Simulation summary

When Li2CdTi6C3 (Cm) is calculated with AM05, the net magnetic moment is 0.00 μB/atom. When rock-salt niobium carbide (Fm-3m, cubic) (+2.25% strain applied along the [111] axis) is calculated with HSE06, the lowest optical phonon at the zone centre (negative if imaginary) is 530.3 cm⁻¹. We ran LDA on Cu2InMnSe4 (I-42m, tetragonal) and found that its calculated band gap is 0.00 eV. We ran r2SCAN+SOC on BaRh6Si4 (P-6m2, hexagonal) and found that its formation energy is -0.83 eV/atom. We ran HSE06 on RuIr3 (Cmmm, orthorhombic) and found that its density of states within about 0.2 eV of the Fermi level is 0.702 states/eV per atom and its mean Fermi velocity is 7.946 10⁵ m/s. When KIBr2 (P6_3/mmc, hexagonal) is calculated with LDA (remark: without LO-TO splitting), the highest zone-center phonon frequency is 215 cm-1. We ran PBEsol on CuZnSn2Sb4 (I-4, tetragonal) (under 4.5 GPa) (remark: without LO-TO splitting) and found that its highest zone-center phonon frequency is 244 cm-1. We ran HLE16 on LiFeO2 (lithium iron(III) oxide) (P2/c, monoclinic) and found that its net magnetic moment is 0.00 μB/atom. We ran LDA on Re4CoNiSn6 (Immm, orthorhombic) (remark: doubtful: it includes the strain energy of another functional's geometry) and found that its formation energy is 0.18 eV/atom. We ran PBEsol on Mg3ZnO4 (P3m1, trigonal) (+2% uniaxial deformation along [0001], cell otherwise fixed) and found that its energy relative to the unstrained cell is 2.563 meV/atom and its uniaxial stress, positive in tension is 4.009 GPa. When Ba5SnS6 (C2/m, monoclinic) is calculated with LDA (remark: doubtful), the mean electron effective mass is 0.46 m_e. We ran PBEsol on BaSrPtO3 (C2/m, monoclinic) and found that its elastic Debye temperature is 334.2 K. When TiZr2S3Se3 (P3m1, trigonal) is calculated with optB88-vdW (remark: doubtful: it includes the strain energy of another functional's geometry), the formation energy is -1.51 eV/atom. We ran revPBE0 on CdZn3Se2Te2 (Cm) (+2.4% biaxial strain in the (001) plane) and found that its calculated smallest direct gap is 2.077 eV. We ran PBEsol on K2HfCl2I4 (C2/m, monoclinic) (remark: without LO-TO splitting) and found that its highest zone-center phonon frequency is 292 cm-1. When RbGeSbBr6 (P312, trigonal) (+2% strain applied along the [0001] axis) is calculated with r2SCAN+D3(BJ)-ATM, the calculated band gap is 2.97 eV. When CdHg4Zn3S8 (P3m1, trigonal) is calculated with r2SCAN, the volume is 23.4 Å³/atom. We ran r2SCAN+D4 on RbKAuSb (P21/m) and found that its mean electron effective mass is 0.38 m_e. When LiTiPtIn (F-43m, cubic) is calculated with PBEsol, the hole mass (harmonic mean over directions) is 1.042 m_e, the shear modulus (Hill average) is 64.51 GPa, the Young's modulus (Hill average) is 167.1 GPa, the elastic constant C11 is 183.1 GPa and the elastic constant C12 is 112.5 GPa. When Co2Fe (C2/c, monoclinic) is calculated with EAM (force field), the lowest optical phonon at the zone centre (negative if imaginary) is 113.1 cm⁻¹. When Heusler MnCo2Sn (+3% uniaxial deformation along [110], cell otherwise fixed) is calculated with HSE06, the calculated band gap is 0.00 eV. When CaCu2SiP (I4mm, tetragonal) is calculated with PBEsol (remark: without LO-TO splitting), the highest zone-center phonon frequency is 442 cm-1. We ran GW (G0W0@r2SCAN) on K2NaH2F (Cm) (+2.4% biaxial strain in the (001) plane, other dimensions held) and found that its calculated band gap is 6.00 eV. When TaHfInC (P-6m2, hexagonal) is calculated with PBEsol (remark: without LO-TO splitting), the highest zone-center phonon frequency is 643 cm-1.